compound & symmetry & method & μ_0M_s [T] & spin polarisation at the Fermi level [%] \\
\hline
Y3Sc3IrTe2 & P-62m, #189 & r2SCAN & 0.061 & 2 \\
BaGdO3 & R-3c, #167 & r2SCAN & 0.84 & 100 \\